Calculated properties

Calculations on CoF4Fe (Cmmm) (-2.4% uniaxial strain along [010], other dimensions held) with HSE yield a maximum local spin moment of 3.727 μ_B.
Calculations on ordered W0.5Mo0.5Ge0.75Si1.25 (Pm) with r²SCAN yield a mean density of states in a window of roughly ±0.4 eV centred on E_F of 0.133 states/eV per atom.
Calculations on Pt3SSe7Ti (Pm) (at 4 GPa) with PBE+D3(BJ) yield a volume per atom of 19 A^3/atom.
With GGA-PBE, we obtain for anatase-type O2Zr (I4_1/amd) a ΔE_f of -3.5 eV atom⁻¹. When O2Zr (phase not stated) is measured, the formation enthalpy is -1101 kJ/mol (298 K).
Calculations on Li2BiNbO6 (R-3) (-0.5% biaxial strain in the (0001) plane) with r²SCAN yield an effective mass of electrons of 0.66 m_0.
With GGA-PBEsol, we obtain for lautite (AsCuS) (+1.5% biaxial strain in the (001) plane) a mean density of states in a window of roughly ±0.4 eV centred on E_F of 0.117 states/eV per atom, an E_strain of 2.287 meV atom⁻¹ and an average of the two in-plane principal stresses (tension taken as positive) of 1.373 GPa.
With GGA-PBE, we obtain for Bi2Na3 (C2/c) (+1.2% uniaxial strain along [100]) (remark: doubtful) a mean density of states in a window of roughly ±0.2 eV centred on E_F of 0.296 states/eV per atom.
With r²SCAN, we obtain for Li2O6TaV (R-3) an effective mass of electrons of 0.68 m_0.
With GGA-PBE, we obtain for Au2CdLiPt4 (Pmmm) (remark: without LO-TO splitting) a maximum zone-center phonon frequency (no LO-TO splitting) of 379 cm⁻¹.
Calculations on ordered InSe0.125S0.5Te0.375 (Cmm2) with GGA-PBEsol yield a computed energy band gap of 0.0 eV.
With GGA-PBEsol, we obtain for CrMo2N3 (Cmc2_1) (+2.4% biaxial strain in the (001) plane) a volume per atom of 9 A^3/atom.
Calculations on In2Ga2SSe3 (P3m1) (-1% biaxial strain in the (0001) plane) with SCAN yield a computed energy band gap of 1.1 eV.